* trigonal Au$_2$YBaSi$_2$ [No. 164]: GGA-PBEsol 300 K nanowire resistivity for a square cross section 8 nm on a side 72.2 μΩ cm
* tetragonal Hf$_3$Te$_2$ [No. 139]: GGA-PBEsol 300 K nanowire resistivity for a square cross section 8 nm on a side 66.0 μΩ cm
* tetragonal RuNaAs [No. 129]: GGA-PBEsol 300 K nanowire resistivity for a square cross section 8 nm on a side 33.6 μΩ cm
* hexagonal In$_2$Mg$_3$B$_2$ [No. 187]: GGA-PBEsol 300 K nanowire resistivity for a square cross section 8 nm on a side 15.1 μΩ cm
* hexagonal ZnZr$_4$Hf$_3$ [No. 187]: GGA-PBEsol 300 K nanowire resistivity for a square cross section 8 nm on a side 155.4 μΩ cm
* tetragonal InPd$_5$Sb [No. 123]: GGA-PBEsol 300 K nanowire resistivity for a square cross section 8 nm on a side 43.2 μΩ cm
* orthorhombic Ga2PaRh [Cmcm]: GGA-PBEsol 300 K nanowire resistivity for a square cross section 8 nm on a side 51.5 μΩ cm
* CaMg2 [Fd-3m]: GGA-PBEsol 300 K nanowire resistivity for a square cross section 8 nm on a side 27.8 μΩ cm
* trigonal AcBa$_2$N$_2$ [No. 164]: GGA-PBEsol 300 K nanowire resistivity for a square cross section 8 nm on a side 98.6 μΩ cm
* antiperovskite Sc3InN [Pm-3m]: GGA-PBEsol 300 K nanowire resistivity for a square cross section 8 nm on a side 44.5 μΩ cm
* hexagonal ZnCuSr$_2$Si$_2$ [No. 187]: GGA-PBEsol 300 K nanowire resistivity for a square cross section 8 nm on a side 25.5 μΩ cm
* TiAl3-type InPd$_3$: GGA-PBEsol 300 K nanowire resistivity for a square cross section 8 nm on a side 16.3 μΩ cm
* tetragonal AlPt$_2$Li [No. 139]: GGA-PBEsol 300 K nanowire resistivity for a square cross section 8 nm on a side 9.7 μΩ cm
* cubic ZnOsSc$_2$ [No. 225]: GGA-PBEsol 300 K nanowire resistivity for a square cross section 8 nm on a side 27.4 μΩ cm
* hexagonal CuCa [No. 194]: GGA-PBEsol 300 K nanowire resistivity for a square cross section 8 nm on a side 21.4 μΩ cm
* tetragonal ScLaGeH [No. 139]: GGA-PBEsol 300 K nanowire resistivity for a square cross section 8 nm on a side 53.7 μΩ cm
* hexagonal Ru$_3$Lu$_3$GeAs$_2$ [No. 189]: GGA-PBEsol 300 K nanowire resistivity for a square cross section 8 nm on a side 6.7 μΩ cm
* hexagonal BeScC [No. 194]: GGA-PBEsol 300 K nanowire resistivity for a square cross section 8 nm on a side 22.3 μΩ cm
* tetragonal thorium diantimonide [No. 129]: GGA-PBEsol 300 K nanowire resistivity for a square cross section 8 nm on a side 37.2 μΩ cm
* hexagonal Au$_4$ThCs [No. 191]: GGA-PBEsol 300 K nanowire resistivity for a square cross section 8 nm on a side 21.2 μΩ cm
* rhombohedral Al$_3$TcTh$_2$ [No. 166]: GGA-PBEsol 300 K nanowire resistivity for a square cross section 8 nm on a side 56.6 μΩ cm
* NiPdZn2 [I4/mmm]: GGA-PBEsol 300 K nanowire resistivity for a square cross section 8 nm on a side 11.0 μΩ cm
* orthorhombic ZnCuPd [No. 65]: GGA-PBEsol 300 K nanowire resistivity for a square cross section 8 nm on a side 11.2 μΩ cm
* tetragonal Cu$_2$BaGeAs [No. 107]: GGA-PBEsol 300 K nanowire resistivity for a square cross section 8 nm on a side 53.1 μΩ cm